Simulation summary

* N_O defect in a-In-Ga-O (In/Ga = 1/1): HISS (remark: a learned potential made the glass; not checked against measurements, and a related check on crystals missed; a single hole may be bound too weakly) standard deviation of the ε(+1/0) transition level across defect sites 0.64 eV, standard deviation of the ε(0/-1) transition level across defect sites 0.38 eV, σ[ε(+1/0) − EV] over sites 0.67 eV, σ[ε(0/-1) − EV] over sites 0.37 eV